Simulation summary

rev-vdW-DF2 run on La3W2N6 (I4/mmm), (101) surface, 11.7 Å film (remark: doubtful: it includes the strain energy of another functional's geometry) finished: surface energy σ = 1.5 J/m²
WC run on Sr4Zn (I4/m), (101) surface, 7.5 Å film (remark: doubtful: it includes the strain energy of another functional's geometry) finished: surface energy σ = 0.7 J/m²
optB88-vdW run on Ga2Ir3Fe (P4/mmm), (101) slab, 11.4 Å film (remark: doubtful: it includes the strain energy of another functional's geometry) finished: surface energy σ = 2.2 J/m²
DFT-HSE06 run on Mg3La4Ge (P4/mmm), (110) surface, 8.3 Å film (remark: doubtful: it includes the strain energy of another functional's geometry) finished: surface energy σ = 0.8 J/m²
DFT (LDA) run on Ta4Nb3 (R-3m), (0001) surface, 19.8 Å film (remark: doubtful: it includes the strain energy of another functional's geometry) finished: surface energy σ = 2.9 J/m²
HISS run on TaFe (Pm-3m), (110) surface, 4.3 Å film (remark: doubtful: it includes the strain energy of another functional's geometry) finished: surface energy σ = 2.7 J/m²
HISS+SOC run on Au2Rb4O (C2/m), (010) slab, 10.8 Å film (remark: doubtful: it includes the strain energy of another functional's geometry) finished: surface energy σ = 0.2 J/m²
r2SCAN+SOC run on ZnNbTi2 (I4/mmm), (100) slab, 3.9 Å film finished: surface energy σ = 1.9 J/m²
DFT-PBEsol run on MnBaAs2O8 (C2/m), (100) slab, 8.1 Å film (remark: not the ground state) finished: surface energy σ = 1.1 J/m²
DFT-r2SCAN run on InNb8 (I4/mmm), (100) slab, 19.7 Å film finished: surface energy σ = 2.6 J/m²
DFT-r2SCAN run on Ni2In-type NiFeGe, (11-20) slab, 8.0 Å film (remark: not the ground state) finished: surface energy σ = 1.3 J/m²
DFT-HSE06 run on PtAgBi2 (P-3m1), (10-10) surface, 7.7 Å film (remark: doubtful: it includes the strain energy of another functional's geometry) finished: surface energy σ = 0.6 J/m²
DFT-PBEsol run on Ga2AlN3 (Cmc21), (100) slab, 14.2 Å film finished: surface energy σ = 1.9 J/m²
DFT (LDA) run on YO2 (C2/m), (010) slab, 7.4 Å film (remark: doubtful: it includes the strain energy of another functional's geometry) finished: surface energy σ = 1.6 J/m²
DFT-HSE06 run on BaPdP (I41md), (110) surface, 12.4 Å film (remark: doubtful: it includes the strain energy of another functional's geometry) finished: surface energy σ = 0.6 J/m²
PET-MAD-S 1.6 (machine-learned potential) run on Ir4Mg (I4/m), (110) slab, 17.2 Å film finished: surface energy σ = 3.0 J/m²
BEEF-vdW run on BiCaS2Cl (C2/m), (100) slab, 19.7 Å film (remark: doubtful: it includes the strain energy of another functional's geometry) finished: surface energy σ = 0.4 J/m²
MACE-MPA-0 (machine-learned potential) run on Cd3Hg2SeTe4 (Imm2), (100) surface, 4.6 Å film finished: surface energy σ = 0.1 J/m²
rev-vdW-DF2 run on Nb8Ta3 (C2/m), (001) slab, 12.4 Å film (remark: doubtful: it includes the strain energy of another functional's geometry) finished: surface energy σ = 2.8 J/m²
PET-OMat-S (machine-learned potential) run on Rh3Pt (P63/mmc), (0001) surface, 6.6 Å film finished: surface energy σ = 1.8 J/m²
MACE-MPA-0 (machine-learned potential) run on TiNiSb (F-43m), (110) surface, 8.3 Å film finished: surface energy σ = 1.3 J/m²
LAK run on GaSrSiH (P3m1), (11-20) slab, 8.3 Å film (remark: doubtful: it includes the strain energy of another functional's geometry) finished: surface energy σ = 0.8 J/m²
DFT-PBEsol run on Mn2PbCl6 (P-31m), (11-20) slab, 9.7 Å film finished: surface energy σ = 0.2 J/m²
DFT-PBEsol run on YAgSe2 (P212121), (001) surface, 6.8 Å film finished: surface energy σ = 0.5 J/m²